First-principles data

Compound, System, Method, Remark, Result
fluorinated m-HfO2(-111) slab with 18.3 F atoms per nm² of surface, "C atom (bonded to 3 H and N; C-N 1.46 Å; one of 2 alike) of intact adsorbed Hf(NEtMe)4, θ = 0.76 nm⁻²", r²SCAN on r²SCAN+rVV10 geometries, "the surface is metastable, as it has a lower form; a bond of the surface opens", "ground-state q_Bader(C) 0.36 e; Bader charge on C in the core-hole state, including the charge of the hole -0.76 e; number of electrons gained by the adsorbate on core-hole formation from Bader analysis, which overestimates the charge transfer 0.05"
α-cristobalite SiO2(101) surface with 4.9 NH2/nm², "band of the rock of NH2 bonded to Si (mixed with the motion of the slab's own bonds; 7 modes per cell) at the reacting site before the step N-H* + HfCl4 → N-HfCl3* + HCl, simulation cell of 1.6 nm²", PBEsol, not checked against measurements; one of several forms of this termination, surface-normal component of the infrared intensity per cell 12 km/mol